Crystal  Symmetry  Case  Method  Remark  Minimum interatomic distance [angstrom]
Li₃Ga₂AlO₆  C2/m  -  PBEsol  -  1.928
Mg₂Sn₃O₈  C2/m  -  PBEsol  -  1.988
W3Mo2  C2/m  -  r²SCAN  -  2.739
CrF₂  P2₁/c  -  PBEsol  -  1.963
LaHg₂ (112̄0) surface  P6/mmm  film thickness 7.5 Å  PBEsol  doubtful  2.916
ScMnAu4  C2/m  -  PBE  -  2.800
Mg₅Se₂Te₃  C2/m  -  r²SCAN  -  2.703
ZrTiO4  Pc  -  PBEsol  -  1.833
Zn2Al5  C2/m  -  PBE  -  2.790
CsInTe₃ (010) surface  P2₁/c  film thickness 6.6 Å  PBEsol  doubtful  2.763
MgZn₃O₄  Cm  -  PBE  -  1.980
Ga₃AlAs₄  Cm  -  PBE  -  2.481